Formula, Space group, System, Functional, Remark, Result
α-Al₂O₃, No. 167, "v_Al-Hᵢ, minimum-energy configuration at every charge state", DFT-HSE06, the supercell may bias an open shell's anisotropy; not checked against measurements, "lowest principal value of the elastic dipole (positive if it expands the crystal) (charge -1, Fermi level at the valence band top) 3.5 eV; middle principal value of the elastic dipole (positive if it expands the crystal) (charge -1, Fermi level at the valence band top) 6.5 eV; highest principal value of the elastic dipole (positive if it expands the crystal) (charge -1, Fermi level at the valence band top) 8.7 eV"
α-GaN, -, "Au_Ga center, minimum-energy configuration at every charge state", DFT-HSE06, not checked against measurements, "lowest principal value of the elastic dipole (positive if it expands the crystal) (charge +1, Fermi level at the valence band top) 8.8 eV; middle principal value of the elastic dipole (positive if it expands the crystal) (charge +1, Fermi level at the valence band top) 10.3 eV; highest principal value of the elastic dipole (positive if it expands the crystal) (charge +1, Fermi level at the valence band top) 10.3 eV"